Simulation summary

[r²SCAN's bands fitted to HSE06's (without spin-orbit coupling)] Bi6WO12 (R-3), temperature: 900, bands: hse06, carriers: electrons, doping: 19: band gap of the bands used, in HSE06 = 3.42 eV
[r²SCAN's bands fitted to HSE06's (without spin-orbit coupling)] PdO2 (P-3m1), temperature: 300, bands: hse06, carriers: holes, doping: 20: band gap of the bands used, in HSE06 = 2.41 eV
[r²SCAN's bands fitted to HSE06's (without spin-orbit coupling)] BiYTe3 (No. 166), temperature: 600, bands: hse06, carriers: holes, doping: 19: band gap of the bands used, in HSE06 = 1.02 eV
[r²SCAN's bands fitted to HSE06's (without spin-orbit coupling)] Y3Au3Bi4 (I-43d), temperature: 300, bands: hse06, carriers: holes, doping: 19: band gap of the bands used, in HSE06 = 0.74 eV